DFT results

compound  symmetry  method  result
Cu2GeTe4  I-42m, tetragonal  r2SCAN+rVV10  orbital-resolved DOS at EF for Cu 3d (eV⁻¹ per Cu atom) 0.33; orbital-resolved DOS at EF for Ge 4s (eV⁻¹ per Ge atom) 0.023; orbital-resolved DOS at EF for Ge 4p (eV⁻¹ per Ge atom) 0.080; orbital-resolved DOS at EF for Te 5s (eV⁻¹ per Te atom) 0.009; orbital-resolved DOS at EF for Te 5p (eV⁻¹ per Te atom) 0.75
Np3As4  I-43d  r²SCAN  principal EFG component Vzz at the As site -2.82 ×10²¹ V/m²; quadrupole asymmetry parameter for arsenic 0.61; abs(CQ) for As 21.2 MHz; As NQR frequency ν_NQR (highest line) 11.2 MHz
Bi3IrO7  Cmcm, orthorhombic  r²SCAN  net magnetization 0.07 μ_B/atom
Cu4VCl6F  Cm, monoclinic  r2SCAN+U  N(EF) 0.53 per eV per atom
V5Cr  Cmmm, orthorhombic  r²SCAN  K0 165 GPa
Mg2Ni3P  P63/mmc, hexagonal  r²SCAN  average Mg Bader charge 1.60 e; average Ni Bader charge -0.75 e; average P Bader charge -0.95 e
K2Zn(SeO3)2  R-3m  r2SCAN + SOC  energy separation of the spin-split valence bands 0.00 meV; α (VB spin splitting) 0.00 eV Å; spin splitting of the conduction band 0.00 meV; conduction-band spin-splitting coefficient α 0.00 eV Å
Hg3Te2IBr  C2/m, monoclinic  r2SCAN+rVV10  shortest Hg–Te bond length 2.70 Å; shortest Hg–Br bond length 2.92 Å; shortest Hg–I bond length 3.26 Å